Computed values

orthorhombic BaFe2OS2 (space group Pmmn), at 300 K by r2SCAN -> median mean free path of heat-carrying phonons 47 nm, median velocity of the phonons responsible for heat conduction 2.3 km/s, median lifetime of the phonons responsible for heat conduction 16 ps
FeSbO4 (space group Cmmm), at 600 K by r2SCAN+U -> median mean free path of heat-carrying phonons 22 nm, median velocity of the phonons responsible for heat conduction 3.9 km/s, median lifetime of the phonons responsible for heat conduction 5.2 ps
monoclinic ordered Rb0.5Na3.5CoO3 (space group C2/m), at 300 K by r2SCAN+U -> median mean free path of heat-carrying phonons 2.5 nm, median velocity of the phonons responsible for heat conduction 2.0 km/s, median lifetime of the phonons responsible for heat conduction 1.3 ps
rhombohedral Fe2(SeO4)3 (space group R-3), at 300 K by r2SCAN+U -> median mean free path of heat-carrying phonons 5.6 nm, median velocity of the phonons responsible for heat conduction 2.1 km/s, median lifetime of the phonons responsible for heat conduction 2.7 ps